Computed values

Measurements on LaCoO3 (perovskite, pseudocubic) find a saturation moment per atom of 0.7 μB (10 K, per Co, at 25 kOe in plane; epitaxial film, tensile-strained on SrTiO3/Si(100), SQUID magnetometry). According to LDA, cubic lanthanum cobalt oxide [Pm-3m, No. 221] (pressurized to 7.5 GPa) (remark: doubtful: the result may owe much to the strain of another method's geometry) has a magnetic moment per atom of 0.3 μB per atom.
At the HSE06@PBE level, PbAs2S4 [Pnma, No. 62] (pressurized to 3 GPa) shows a calculated smallest direct gap of 1.405 eV.